Crystal  Case  Theory  Remark  Result
pristine Ta(110)  O atom (in ORu; bonded to Ru, and to 2 Ta of the surface) of reacted RuO4 (split into ORu (on Ta) and 3 × O (on Ta)), coverage 0.81 per nm²  r2SCAN+rVV10  other products may be lower  length of the O–Ru bond 1.97 angstrom; d_min(O_ads–Ta_surf) 2.02 angstrom; distance from O to the farthest surface Ta atom bonded to it 2.05 angstrom; vertical offset Δz from the highest non-H atom of the pre-adsorption surface 1.6 angstrom
amorphous Si2N2O slab with 1.7 NH2/nm², 3.4 OH/nm² and 3.4 NH/nm² on its surface  O atom (in O4Ru; bonded to Ru; accepting an H bond from O) of reacted RuO4 (turned into H2NO4Ru (with NH2 from the slab, on Si)), coverage 0.85 per nm²  r2SCAN+rVV10  one small patch, and a learned potential made the glass; the surface is metastable, as it has a lower form; other products may be lower  length of the O–Ru bond 1.74 angstrom; H-bond distance as acceptor, measured to the H on the donor O 1.94 angstrom; vertical offset Δz from the highest non-H atom of the pre-adsorption surface 1.4 angstrom